DFT results

crystal	symmetry	system	functional	calculated band gap [eV]	experiment
trigonal InBN$_{2}$	P3m1, no. 156	-	GW (G0W0@PBE)	1.56	-
trigonal Nb$_{5}$MoC$_{3}$O$_{3}$	P3m1, no. 156	on the lattice of Nb5MoC3N3	LAK	0.00	-
tetragonal MgSn$_{2}$ZnO$_{4}$	P4/nmm, no. 129	-	HSE06@PBE	2.07	-
MgZnO2	P3m1	+3.6% biaxial strain in the (0001) plane, other dimensions held	DFT (PBE)	1.56	Mg0.5Zn0.5O (alloy): band gap = 4.5 eV (film)
Na2PO8Cl	P3	+1.5% uniaxial strain along [0001]	DFT (PBEsol)	0.00	-
cubic Al$_{4}$MgZnO$_{8}$	F-43m, no. 216	+2% biaxial strain in the (111) plane, other dimensions held	DFT (PBE)	3.89	-
rhombohedral In$_{2}$GaAlO$_{6}$	R3, no. 146	+1.6% biaxial strain in the (0001) plane	DFT (PBE)	1.81	-
Sc4In3N7	C2/m	+2% uniaxial strain along [010], other dimensions held	HSE06 hybrid DFT	2.56	-